DFT results

Crystal, Case, Functional, Remark, Transition level above valence band of Si0.75Ge0.25 (0/-2) [eV]
SiO₂/Si₀.₇₅Ge₀.₂₅(110) strained to Si, "Si dangling bond (backed by three Si, a centre of the Pb family) with N in place of the Si near the interface, within Si₀.₇₅Ge₀.₂₅, 0.8 Å from interface no. 2", HSE06 hybrid DFT, one site in one model; one charge is only metastable; this method missed its lab check, 1.85